We ran DFT-r2SCAN on ordered In0.5Al0.5N (space group R3m) (-1.6% isotropic strain within the (10-10) plane) and found that its out-of-plane strain normal to (10-10) is 1.248 %.
When CdAl4As4S (space group R3m) (-0.5% isotropic strain within the (10-10) plane) is calculated with DFT-PBEsol, the out-of-plane strain normal to (10-10) is 0.378 %.
When LuCuO2 (space group R-3m) (+2% biaxial strain in the (10-10) plane) is calculated with DFT-HSE06, the out-of-plane strain normal to (10-10) is -1.511 %.
We ran DFT-r2SCAN on ordered Mg0.2Cd0.2Hg0.6S (space group R3m) (-3% isotropic strain within the (10-10) plane) and found that its out-of-plane strain normal to (10-10) is 3.461 %.
When Pd2CuSn4 (space group R-3m) (+1.6% isotropic strain within the (10-10) plane) is calculated with DFT-r2SCAN, the out-of-plane strain normal to (10-10) is -1.894 %.
When delafossite PdCoO2 (space group R-3m) (+0.8% biaxial strain in the (10-10) plane) is calculated with DFT-r2SCAN, the out-of-plane strain normal to (10-10) is -0.660 %.
We ran DFT-PBEsol on ordered Mg0.6Zn0.4Se0.4Te0.6 (space group R3m) (+3% isotropic strain within the (10-10) plane) and found that its out-of-plane strain normal to (10-10) is -2.682 %.
When ordered Mg0.4Cd0.6S0.8Se0.2 (space group R3m) (+0.75% isotropic strain within the (10-10) plane) is calculated with DFT-HSE06, the out-of-plane strain normal to (10-10) is -0.761 %.
When LaBN2 (space group R-3m) (-2.25% isotropic strain within the (10-10) plane) is calculated with DFT-r2SCAN, the out-of-plane strain normal to (10-10) is 2.003 %.
We ran DFT-r2SCAN on BeHg2ZnTe4 (space group R3m) (+2.4% isotropic strain within the (10-10) plane) and found that its out-of-plane strain normal to (10-10) is -2.096 %.
We ran DFT-r2SCAN on GaAlN2 (space group R3m) (-1% biaxial strain in the (10-10) plane) and found that its out-of-plane strain normal to (10-10) is 0.623 %.
We ran DFT-r2SCAN on Cd2Hg2ZnSe5 (space group R3m) (+2.4% biaxial strain in the (10-10) plane) and found that its out-of-plane strain normal to (10-10) is -2.583 %.
When Nb2AuC (space group R-3m) (+1.5% isotropic strain within the (10-10) plane) is calculated with DFT-r2SCAN, the out-of-plane strain normal to (10-10) is -1.222 %.
We ran DFT-r2SCAN on In2Ga3As2Sb3 (space group R3m) (+1% biaxial strain in the (10-10) plane) and found that its out-of-plane strain normal to (10-10) is -0.714 %.